First-principles data

TiSnO4 in Cmmm, (010) surface, 10.1 Å film by PBE → electron affinity (EA) 5.6 eV
barium chloride (BaCl2), thin film exposing the (110) face, thickness ≈ 10 Å by PBE → electron affinity (EA) 1.4 eV